Simulation summary

r2SCAN run on TiNbGe2 in Cmmm finished: electronic density of states near the Fermi level (within about 0.4 eV) = 0.516 states/eV per atom
WC run on TiMoN2 in #156, O_N defect (site 2 of 4), x_O = 25% (remark: doubtful: the average over energy may be far from the value at the Fermi level itself, and can even change the other way) finished: electronic density of states near the Fermi level (within about 0.4 eV) = 0.512 states/eV per atom
PBEsol run on Mo2CrN3 in #187 finished: electronic density of states near the Fermi level (within about 0.4 eV) = 0.644 states/eV per atom, VRH shear modulus G = 199.2 GPa, E_VRH = 507.5 GPa, elastic modulus C11 = 662.3 GPa, elastic modulus C12 = 192.7 GPa, elastic modulus C13 = 208.5 GPa
PBEsol run on TiTaCN in #160 finished: electronic density of states near the Fermi level (within about 0.4 eV) = 0.325 states/eV per atom
PBE run on ordered Zr0.5Ti0.5N in #187, V_Ti⁰ defect, calculated in a cell of 36 atoms finished: electronic density of states near the Fermi level (within about 0.4 eV) = 0.310 states/eV per atom
PBEsol run on In2AlP2Sb in #107, Sb_P⁰ defect (next to 5 In), calculated in a cell of 30 atoms finished: electronic density of states near the Fermi level (within about 0.4 eV) = 0.310 states/eV per atom
r2SCAN run on CoNiAg2Cu4 in #6 finished: electronic density of states near the Fermi level (within about 0.4 eV) = 0.511 states/eV per atom, spin polarisation of the electronic states near the Fermi level = -40.55 %, largest single-site spin moment (m_max) = 2.119 Bohr magnetons, CoAgCu2–NiAgCu2 mixing energy (P3m1 endmembers as reference) = 0.594 meV atom⁻¹
PBE run on TiAl3C3 in P63/mmc finished: electronic density of states near the Fermi level (within about 0.4 eV) = 0.219 states/eV per atom